Simulation summary

Within HSE06 (partly with r2SCAN force constants) + T-matrix and Boltzmann transport, Fe_C in 3C-silicon carbide (F4̄3m, no. 216) (defect charge +1, 1 unpaired spin, Fe shifted off its lattice site, akin to an interstitial-vacancy complex, no phonon scattering by electrons or holes, 1E20 defects/cc) (remark: the same calculation in r2SCAN missed its lab check on dopants that give free carriers; the defect's scattering is probably a little low; leaves out scattering by the defect's spin or reorientation; from a small supercell, whose images affect the defect strongly) is found to have an average phonon-defect scattering rate at 2 THz of 0.95 ns⁻¹, an average phonon-defect scattering rate at 3 THz of 13 ns⁻¹, an average phonon-defect scattering rate at 4 THz of 250 ns⁻¹, an average phonon-defect scattering rate at 6 THz of 170 ns⁻¹, an average phonon-defect scattering rate at 8 THz of 170 ns⁻¹ and an average phonon-defect scattering rate at 12 THz of 140 ns⁻¹.